{"compound": "AgRhS2", "space_group": "R3m", "method": "HSE06", "computed electronic band gap [eV]": 1.61}
{"compound": "monoclinic Y4N2Se2S", "space_group": "C2/m, monoclinic", "method": "r²SCAN", "computed electronic band gap [eV]": 1.78}
{"compound": "ZnGa8V7O24", "space_group": "P-3m1", "method": "HSE06", "computed electronic band gap [eV]": 1.95}
{"compound": "monoclinic K2GeTe4", "space_group": "P2_1/c, monoclinic", "method": "HSE06", "computed electronic band gap [eV]": 1.71}